Simulation summary

| formula | symmetry | functional | result |
|---|---|---|---|
| RhZn | Pm-3m, No. 221 | r2SCAN meta-GGA | Drude plasma energy 7.3 eV; RMS Fermi speed 0.78 ×10⁶ m/s; ω_log 14 meV; α²F(ω)/ω-weighted RMS phonon energy 16 meV; λ⟨(ħω)²⟩ 56 meV²; phonon energy at 50% of the integrated e-ph coupling strength λ 14 meV |
| Nb2CTeS | P3m1, No. 156 | PBEsol with spin–orbit coupling | Drude plasma energy 1.5 eV; RMS Fermi speed 0.31 ×10⁶ m/s; ω_log 21 meV; α²F(ω)/ω-weighted RMS phonon energy 28 meV; λ⟨(ħω)²⟩ 160 meV²; phonon energy at 50% of the integrated e-ph coupling strength λ 22 meV |
| NiCu3 | Pmmm, No. 47 | r2SCAN meta-GGA | Drude plasma energy 6.1 eV; RMS Fermi speed 0.59 ×10⁶ m/s; ω_log 19 meV; α²F(ω)/ω-weighted RMS phonon energy 22 meV; λ⟨(ħω)²⟩ 48 meV²; phonon energy at 50% of the integrated e-ph coupling strength λ 21 meV |
| NiAs-type PtSn | P63/mmc | PBEsol with spin–orbit coupling | Drude plasma energy 7.0 eV; RMS Fermi speed 1.01 ×10⁶ m/s; ω_log 9.9 meV; α²F(ω)/ω-weighted RMS phonon energy 12 meV; λ⟨(ħω)²⟩ 54 meV²; phonon energy at 50% of the integrated e-ph coupling strength λ 8.6 meV |
| YbNiAl | P-62m, No. 189 | r2SCAN meta-GGA | Drude plasma energy 3.1 eV; RMS Fermi speed 0.23 ×10⁶ m/s; total DOS at the Fermi level (both spins) 1.23 per eV per atom; electron–phonon mass-enhancement parameter λ 0.34; λtr 0.32; phonon energy ħω where cumulative λtr(ω) reaches λtr/2 16 meV |
| HoPt | Pnma, No. 62 | r2SCAN meta-GGA | plasma frequency along the a axis 4.2 eV; ħω_p,b 4.6 eV; plasma frequency ωp along c 3.3 eV |
| Sc3Se4 | C2/m, No. 12 | r2SCAN meta-GGA | Drude plasma energy 3.1 eV; RMS Fermi speed 0.49 ×10⁶ m/s; total DOS at the Fermi level (both spins) 0.35 per eV per atom; electron–phonon mass-enhancement parameter λ 0.27; λtr 0.32; phonon energy ħω where cumulative λtr(ω) reaches λtr/2 21 meV |
| HfZr2C3 | P-3m1, No. 164 | r2SCAN meta-GGA | Drude plasma energy 3.4 eV; RMS Fermi speed 0.67 ×10⁶ m/s; total DOS at the Fermi level (both spins) 0.13 per eV per atom; electron–phonon mass-enhancement parameter λ 0.19; λtr 0.22; phonon energy ħω where cumulative λtr(ω) reaches λtr/2 56 meV |
| Zr2Pd2CuAgIn2 | P-4m2, No. 115 | r2SCAN meta-GGA | Drude plasma energy 3.7 eV; RMS Fermi speed 0.50 ×10⁶ m/s; ω_log 9.7 meV; α²F(ω)/ω-weighted RMS phonon energy 12 meV; λ⟨(ħω)²⟩ 55 meV²; phonon energy at 50% of the integrated e-ph coupling strength λ 9.1 meV |
| Zr2Nb2Rh | I4/mmm | r2SCAN meta-GGA | Drude plasma energy 4.6 eV; RMS Fermi speed 0.40 ×10⁶ m/s; ω_log 16 meV; α²F(ω)/ω-weighted RMS phonon energy 18 meV; λ⟨(ħω)²⟩ 230 meV²; phonon energy at 50% of the integrated e-ph coupling strength λ 18 meV |
| CaMg2Zn9 | R-3m | r2SCAN meta-GGA | Drude plasma energy 5.2 eV; RMS Fermi speed 0.79 ×10⁶ m/s; total DOS at the Fermi level (both spins) 0.27 per eV per atom; electron–phonon mass-enhancement parameter λ 0.36; λtr 0.35; phonon energy ħω where cumulative λtr(ω) reaches λtr/2 15 meV |
| AuSn | Pnma, No. 62 | PBEsol with spin–orbit coupling | plasma frequency along the a axis 6.8 eV; ħω_p,b 7.1 eV; plasma frequency ωp along c 7.2 eV |
| Mn4CoAl5 | P4/mmm, No. 123 | DFT (PBEsol) | plasma energy ħω_p per spin 2.5 eV; per-spin electronic density of states D(EF) 0.22 per eV per atom; λe-ph (spin-up and spin-down carriers, each) 0.24; transport EPC parameter in each spin channel 0.26 |
| MgPdPt4Sb | P4/mmm, No. 123 | PBEsol with spin–orbit coupling | Drude plasma energy 4.2 eV; RMS Fermi speed 0.54 ×10⁶ m/s; ω_log 11 meV; α²F(ω)/ω-weighted RMS phonon energy 14 meV; λ⟨(ħω)²⟩ 39 meV²; phonon energy at 50% of the integrated e-ph coupling strength λ 12 meV |
| shandite Rh3Tl2S2 | - | PBEsol with spin–orbit coupling | Drude plasma energy 2.9 eV; RMS Fermi speed 0.28 ×10⁶ m/s; total DOS at the Fermi level (both spins) 0.72 per eV per atom; electron–phonon mass-enhancement parameter λ 0.76; λtr 0.79; phonon energy ħω where cumulative λtr(ω) reaches λtr/2 11 meV |
| Sr2AgIn3 | Cm, No. 8 | r2SCAN meta-GGA | Drude plasma energy 3.4 eV; RMS Fermi speed 0.50 ×10⁶ m/s; total DOS at the Fermi level (both spins) 0.52 per eV per atom; electron–phonon mass-enhancement parameter λ 0.43; λtr 0.45; phonon energy ħω where cumulative λtr(ω) reaches λtr/2 8.6 meV |
| TiTaB2 | Amm2, No. 38 | r2SCAN meta-GGA | Drude plasma energy 5.0 eV; RMS Fermi speed 0.53 ×10⁶ m/s; total DOS at the Fermi level (both spins) 0.37 per eV per atom; electron–phonon mass-enhancement parameter λ 0.30; λtr 0.32; phonon energy ħω where cumulative λtr(ω) reaches λtr/2 36 meV |
| ZrCuGe | Pnma | r2SCAN meta-GGA | Drude plasma energy 3.1 eV; RMS Fermi speed 0.39 ×10⁶ m/s; ω_log 18 meV; α²F(ω)/ω-weighted RMS phonon energy 20 meV; λ⟨(ħω)²⟩ 110 meV²; phonon energy at 50% of the integrated e-ph coupling strength λ 18 meV |
| TiW7 | Im-3m | r2SCAN meta-GGA | Drude plasma energy 5.8 eV; RMS Fermi speed 0.79 ×10⁶ m/s; total DOS at the Fermi level (both spins) 0.33 per eV per atom; electron–phonon mass-enhancement parameter λ 0.17; λtr 0.17; phonon energy ħω where cumulative λtr(ω) reaches λtr/2 20 meV |
| Ti3GeN | Cmcm, No. 63 | r2SCAN meta-GGA | Drude plasma energy 3.3 eV; RMS Fermi speed 0.34 ×10⁶ m/s; total DOS at the Fermi level (both spins) 0.46 per eV per atom; electron–phonon mass-enhancement parameter λ 0.33; λtr 0.32; phonon energy ħω where cumulative λtr(ω) reaches λtr/2 30 meV |
| alpha-pentatantalum trisilicide | - | PBEsol with spin–orbit coupling | plasma frequency along the a axis 1.8 eV; plasma frequency ωp along c 2.4 eV |
| MgNi2Sn | Fm-3m | r2SCAN meta-GGA | Drude plasma energy 6.5 eV; RMS Fermi speed 0.70 ×10⁶ m/s; total DOS at the Fermi level (both spins) 0.47 per eV per atom; electron–phonon mass-enhancement parameter λ 0.33; λtr 0.37; phonon energy ħω where cumulative λtr(ω) reaches λtr/2 13 meV |
| Ba2Mg16Al | R3m, No. 160 | r2SCAN meta-GGA | Drude plasma energy 2.9 eV; RMS Fermi speed 0.44 ×10⁶ m/s; ω_log 16 meV; α²F(ω)/ω-weighted RMS phonon energy 20 meV; λ⟨(ħω)²⟩ 110 meV²; phonon energy at 50% of the integrated e-ph coupling strength λ 17 meV |
| Pt3Si | C2/m | r2SCAN meta-GGA | Drude plasma energy 2.3 eV; RMS Fermi speed 0.45 ×10⁶ m/s; total DOS at the Fermi level (both spins) 0.15 per eV per atom; electron–phonon mass-enhancement parameter λ 0.13; λtr 0.13; phonon energy ħω where cumulative λtr(ω) reaches λtr/2 11 meV |